DFT results

Calculations on an O atom (bonded to 3 In; 3.29 Å from the defect) at an O vacancy holding one H (charge -1; as H on metal; the missing O was bonded to 3 In and 1 Zn; nearest metals Zn at 1.6 Å, In at 2.0 Å, In at 2.3 Å, In at 2.5 Å and Ga at 3.6 Å) in glassy InGaZnO4 with r²SCAN (remark: not checked against measurements; a learned potential made the glass; metals trap two of the electrons, and in HSE06 such forms are almost never as stable as charge +1; without the cell's charged background, about 0.2 eV higher per unit of positive charge; with the core hole its sign may differ) yield an initial-state O 1s binding-energy shift (relative to its element's mean in the defect-free film) of -0.72 eV and an initial-state O 1s binding-energy shift (relative to the same atom without the defect) of 0.00 eV.
With transition-state theory on HSE06-D3(BJ)//r²SCAN+rVV10, we obtain for HfCl4 adsorbed on a full inhibitor layer of methanesulfonic acid (bound by MeSO3H + OH* → CH3SO3* + H2O; 3.4 per nm²) on amorphous SiO2 with 4.1×10¹⁴ OH/cm² (1.45 nm² surface unit cell, gas-phase pressure of 10 Pa) (remark: not checked against measurements; one patch of a glass that a learned potential made; the slab has a lower form; with estimated vibrations) a log10 of the equilibrium fractional coverage by the intact molecule, ignoring reactions (250 °C) of -1.7.